Simulation summary

formula; case; functional; remark; doping-induced energy shift of the bottom level of the split CB edge manifold [eV]; spectral weight of the lowest level of the split conduction band edge [%]; change in energy on doping of the second-lowest level arising from the conduction band edge splitting [eV]; Bloch spectral weight of the next-to-lowest level of the split CB edge [%]; energy shift due to doping of the third-lowest-lying level of the split conduction band bottom [eV]; spectral weight of the third-lowest component of the split conduction band edge [%]
1.56 at.% O-substituted Ge (Fd-3m, impurity density 6.8×10²⁰ cm⁻³); periodic array of neutral dopants, at the undoped r2SCAN lattice, site symmetry mm2, no spin-orbit coupling, conduction band edge taken at L; HSE06 on r²SCAN geometries; "not checked against measurements; another form is close in energy, and other methods may prefer it"; -0.136; 25; -0.001; 9; 0.066; 24